crystal  space group  method  formation energy from the elements [eV/atom]
La-Ni-Hg compound La4Ni2Hg3  P2/m, no. 10  r2SCAN  -0.50
Ca8P5Br  I-4, no. 82  r2SCAN  -1.47